PET-OMat-S (machine-learned potential) gives MgRb2CsBr5 (Immm) an E_form of -1.81 eV/atom.
r²SCAN gives AuBiOTe (P4/nmm) an E_form of -0.52 eV/atom.
rVV10 gives RhCu (Pm-3m) an E_form of 0.14 eV/atom.
r²SCAN-L gives Sc6Se5S (P-62m) an E_form of -1.75 eV/atom.
optB88-vdW predicts that WRu3Ge4 (R3) has an E_form of -0.07 eV/atom.
LDA predicts that CaNaBN2 (I-4m2) has an E_form of -1.04 eV/atom.
r²SCAN+rVV10 gives Zn2SiO4 (Imma) an E_form of -2.17 eV/atom. In experiments on Zn2SiO4 (R-3), the formation enthalpy is -1643.1 kJ/mol (298 K).
LDA predicts that Na3N (Pm-3m) has an E_form of 0.13 eV/atom.
r²SCAN gives NaAgO2 (C2/m) an E_form of -0.84 eV/atom.
r²SCAN predicts that Cd4SSe2Te (Cmmm) has an E_form of -0.58 eV/atom.
r²SCAN gives FeRuNbSc (F-43m) an E_form of -0.25 eV/atom.
LDA predicts that Al3Ag2Sr (P6/mmm) has an E_form of -0.34 eV/atom.
HSE gives Rb2As2Cl3F5 (P1) (remark: doubtful: it includes the strain energy of another functional's geometry) an E_form of -2.01 eV/atom.
GAM predicts that AgNb2C (R-3m) has an E_form of 0.04 eV/atom.
MACE-MPA-0 (machine-learned potential) gives Cd5SSeTe3 (R3m) an E_form of -0.52 eV/atom.
HSE gives MoTiN (P4/nmm) an E_form of -1.12 eV/atom.
r²SCAN predicts that PbSiO4 (Cmmm) has an E_form of -1.70 eV/atom.
r²SCAN predicts that Pt5Mo (Cmmm) has an E_form of -0.21 eV/atom.
r²SCAN predicts that Al8Zr3La (P3m1) has an E_form of -0.53 eV/atom.
LDA gives NaHSe (R-3m) an E_form of -0.62 eV/atom. When NaHSe (II, R-3m) is measured, the formation enthalpy is -116.3 kJ/mol.
PET-MAD-S 1.6 (machine-learned potential) gives Al2In3AsSb4 (R3m) an E_form of -0.27 eV/atom.
optB88-vdW gives Mo3S3Se2Te (P3m1) (remark: doubtful: it includes the strain energy of another functional's geometry) an E_form of -0.55 eV/atom.
optB86b-vdW gives ZrPd2Zn (P63/mmc) an E_form of -0.64 eV/atom.
LDA gives Cd5Se3Te2 (R3m) (remark: doubtful: it includes the strain energy of another functional's geometry) an E_form of -0.43 eV/atom.
LDA gives Ru2SrSi2 (I4/mmm) an E_form of -0.70 eV/atom.
WC gives AlRbSbH (P3m1) an E_form of -0.35 eV/atom.
GGA-PBEsol gives Al3Ga3P5As (P3m1) an E_form of -0.45 eV/atom.
GGA-PBEsol gives Ce3NaRb2S6 (C2/m) an E_form of -1.72 eV/atom.
r²SCAN+rVV10 predicts that Ta3S2 (I4/mmm) has an E_form of -0.79 eV/atom.
GGA-PBEsol predicts that RbMgInF4 (I4mm) has an E_form of -2.74 eV/atom.
MACE-MPA-0 (machine-learned potential) gives Pb4Ge3Si3 (Imm2) an E_form of 0.28 eV/atom.
HSE gives AlTi2SiGe (Imm2) an E_form of -0.52 eV/atom.